First-principles data

PBEsol on r2SCAN geometries gives bismuth impurity atoms dissolved in TaC [Fm-3m] (chemical-potential range limited by precipitation of the pure elements or by vacancies forming spontaneously, without other compounds as competing phases) (remark: the same calculation in r2SCAN missed its lab check; this route is in doubt) an equilibrium activation energy for diffusion by the Ta vacancy mechanism, relative to its most stable site (Ta-rich limit) of 8.30 eV and an equilibrium activation energy for diffusion by the Ta vacancy mechanism, relative to its most stable site (C-rich limit) of 7.87 eV. PBEsol on r2SCAN geometries predicts that dissolved Cd in Ta2C [P-3m1] (rich limits set by the pure elements or spontaneous vacancies, ignoring other compounds) (remark: the same calculation in r2SCAN missed its lab check) has an equilibrium activation energy for diffusion by the Ta vacancy mechanism, relative to its most stable site (Ta-rich limit) of 8.50 eV and an equilibrium activation energy for diffusion by the Ta vacancy mechanism, relative to its most stable site (C-rich limit) of 7.50 eV.